{"formula": "orthorhombic iron disilicide", "case": "antimony-for-silicon substitution, Wyckoff position 16g (0.13, 0.23, 0.45), chemical potential limit giving the lowest defect formation energy", "xc": "r2SCAN with HSE06 band edges", "remark": "further charges may be stable", "energy of defect formation with the Fermi level at the gap centre [eV]": 2.39}
{"formula": "orthorhombic La₂Ir₃Ge₅(110)", "sg": "Ibam, orthorhombic", "case": "outermost layer La, subsurface 2 Ge", "xc": "r²SCAN", "electron work function [eV]": 3.3}
{"formula": "β-gallium oxide(100)", "sg": "C2/m, monoclinic", "case": "outermost layer O, subsurface GaO, from the bulk band edges", "xc": "HSE06", "E_vac − E_VBM [eV]": 8.1}
{"formula": "rutile SnO2", "sg": "P42/mnm", "case": "B on Sn's site", "xc": "DD-RSH-CAM", "ZPL position for electron capture by a center of charge 0 [eV]": 1.40, "relaxation energy for electron capture in charge state 0 [eV]": 1.35, "mean phonon energy of the q → q − 1 electron-capture transition with q = 0 [meV]": 62, "lower-bound estimate of the Huang–Rhys parameter S for electron trapping in charge state 0": 21.8, "classical barrier for electron capture by multiphonon emission at a center of charge 0 [eV]": 0.00}
{"formula": "orthorhombic Ba₅Nb₂O₁₀(110)", "sg": "Cmc2₁, orthorhombic", "case": "outermost layer a half layer of Ba₄O₂, subsurface O, from the bulk band edges", "xc": "r²SCAN", "E_vac − E_VBM [eV]": 3.6}
{"formula": "HfO2", "sg": "Pca21", "case": "Sr on Hf's site next to a vacancy of O", "xc": "r²SCAN", "trap level Et − Ev (0/-) [eV]": 3.48, "trap level Et − Ev (-/2-) [eV]": 4.14, "trap level Et − Ev (2-/4-) [eV]": 4.74}
{"formula": "tetragonal Rb₃PdH₅", "sg": "P4/mbm, tetragonal", "case": "vacant palladium site", "xc": "r2SCAN with HSE06 band edges", "unpaired electron count at charge +2": 0.00, "unpaired electron count at charge +1": 1, "unpaired electron count at charge 0": 0.00, "unpaired electron count at charge -2": 0.00}
{"formula": "sapphire (alumina)", "case": "lanthanum-for-aluminum substitution adjacent to a silicon-for-aluminum substitution", "xc": "r²SCAN", "lowest calculated energy vs. the NN pair (charge +1, separation 3.85 Å) [eV]": 0.39}
{"formula": "orthorhombic BaRu₂Ge₂(010)", "sg": "Fddd, orthorhombic", "case": "outermost layer Ge, subsurface BaRu₂", "xc": "r²SCAN", "mean of the two principal surface stresses (tension positive) [N/m]": 1.5}
{"formula": "CaBi2O4", "sg": "C2/m", "case": "Mn on Ca's site", "xc": "r2SCAN with HSE06 band edges", "remark": "further charges may be stable", "zero-phonon line for hole capture in charge state +1 [eV]": 1.83, "Franck-Condon shift dFC for capture of a hole by a center of charge +1 [eV]": 1.28, "average vibrational quantum for hole capture by a center of charge +1 [meV]": 41, "Huang–Rhys factor (lower bound) for hole capture in the +1 charge state": 31.1, "classical barrier ΔEb for non-radiative hole capture in the +1 charge state [eV]": 0.06}
{"formula": "Nb₀.₇₅Mo₂.₂₅B₂", "sg": "P4/mbm, tetragonal", "case": "randomly mixed alloy", "xc": "r²SCAN", "ΔE_mix [meV/atom]": -11.1, "regular solution parameter Ω [eV per shared site]": -0.099, "crystallographic density Dx [g cm⁻³]": 8.73, "excess volume relative to Vegard's law [%]": -0.1}
{"formula": "tetragonal GdTl(001)", "sg": "P4/mmm, tetragonal", "case": "outermost layer Gd, subsurface Tl and, on the other side, outermost layer Tl, subsurface Gd", "xc": "r²SCAN", "average surface energy of the two slab faces [J m-2]": 1.21, "azimuthally averaged mean surface stress (tensile > 0) [N/m]": -0.1}
{"formula": "hexagonal W₃Te₂Se₄", "sg": "P6̄m2, hexagonal", "case": "chromium-for-tungsten substitution, crystallographic site 1a located at 0, 0, 0", "xc": "r2SCAN+rVV10 with HSE06 band edges", "remark": "further charges may be stable", "ZPL position for electron capture by a center of charge +1 [eV]": 0.86, "relaxation energy for electron capture in charge state +1 [eV]": 0.18, "mean phonon energy of the q → q − 1 electron-capture transition with q = +1 [meV]": 18, "lower-bound estimate of the Huang–Rhys parameter S for electron trapping in charge state +1": 10.0, "classical barrier for electron capture by multiphonon emission at a center of charge +1 [eV]": 0.64, "peak photon energy emitted if electron capture by the +1 charge state is radiative [eV]": 0.68}
{"formula": "tetragonal UNi₂B₂C", "sg": "I4/mmm, tetragonal", "xc": "r²SCAN", "dNN(B–C) [Å]": 1.51, "dNN(Ni–B) [Å]": 2.07, "dNN(U–C) [Å]": 2.49}
{"formula": "BiCuO2", "sg": "P21/m", "case": "Cu vacancy", "xc": "r2SCAN+rVV10 with HSE06 band edges", "trap level Et − Ev (0/-) [eV]": 0.04, "trap depth Ec − Et (0/-) [eV]": 1.79}
{"formula": "BiIrS", "sg": "P213", "case": "neutral Bi vacancy, Bi-rich", "xc": "r²SCAN", "remark": "ends as S on Bi's site beside a vacancy of S", "formation energy without structural relaxation [eV]": 4.34}
{"formula": "monoclinic TcSbO₂F₈(101̄)", "sg": "P2₁/c, monoclinic", "case": "outermost layer 2 F, subsurface F", "xc": "r2SCAN+rVV10", "surface energy γ [J m-2]": 0.2}
{"formula": "rhombohedral cadmium cyanamide(011̄2)", "sg": "R3̄m, rhombohedral", "case": "outermost layer N, subsurface CdC", "xc": "r²SCAN", "perpendicular relaxation of the outermost nitrogen atoms away from the slab's central plane [Å]": -0.13}
{"formula": "hexagonal Nb₂NiAl₃(101̄1)", "sg": "P6₃/mmc, hexagonal", "case": "outermost layer a half layer of Nb, subsurface NbAl", "xc": "r²SCAN", "electron work function [eV]": 4.1}
{"formula": "tetragonal La₂RhBi₄(101)", "sg": "P4̄m2, tetragonal", "case": "outermost layer a half layer of Bi, subsurface Bi and La", "xc": "r2SCAN+rVV10", "electron work function [eV]": 4.0}
{"formula": "rhombohedral Y₆TeO₁₂(213̄4)", "sg": "R3̄, rhombohedral", "case": "outermost layer Y₂O₃, subsurface Y₂TeO₆, from the bulk band edges", "xc": "r²SCAN", "conduction band minimum below the vacuum level [eV]": 2.0}
{"formula": "monoclinic BaSr₃Zr₄O₁₂(010)", "sg": "Pm, monoclinic", "case": "outermost layer Sr₂O₂, subsurface 2 O, from the bulk band edges", "xc": "r²SCAN", "E_vac − E_VBM [eV]": 4.4}
{"formula": "cubic Mn₃AlC(100)", "sg": "Pm3̄m, cubic", "case": "outermost layer Mn₂C, subsurface MnAl", "xc": "r²SCAN", "electron work function [eV]": 4.4}
{"formula": "cubic CaSnF₆(110)", "sg": "Fm3̄m, cubic", "case": "outermost layer 2 F, subsurface CaSnF₂", "xc": "r²SCAN", "perpendicular relaxation of the outermost fluorine atoms away from the slab's central plane [Å]": -0.05}